Calculated properties

[DFT-r2SCAN] Cs7RbAs2I2 in Pm: energy of mixing ΔE_mix (reference states: Cs4AsI and Rb4AsI, both in space group R-3m) = -0.903 meV/atom